Computed values

| compound | case | method | remark | initial-state Al 2p binding energy shift due to the defect, for a single atom 1.7 Å from the defect centre [eV] | initial-state Zr 3d binding energy shift due to the defect, for a single atom 2.0 Å from the defect centre [eV] | initial-state Zr 3d binding energy shift due to the defect, for a single atom 2.2 Å from the defect centre [eV] | initial-state O 1s binding energy shift due to the defect, for a single atom 2.4 Å from the defect centre [eV] | initial-state O 1s binding energy shift due to the defect, for a single atom 2.8 Å from the defect centre [eV] | defect-induced O 1s core-level binding energy shift (initial-state approximation, single atom at 3.0 Å from the defect centre, 3rd highest in value of 3 groups there) [eV] |
|---|---|---|---|---|---|---|---|---|---|
| bilayer of a-ZrO2 on top of a-Al2O3 | O vacancy (charge -1; spin moment 1 μB; 0.1 Å into the amorphous Al2O3 from the interface; nearest its centre are Al at 1.7 Å, Zr at 2.0 Å and Zr at 2.2 Å) in a stack | PBEsol on HSE06 geometries | atoms' shifts narrowly missed their lab check; one small model of the interface | -0.65 | -0.72 | -0.73 | 0.02 | -0.08 | -0.55 |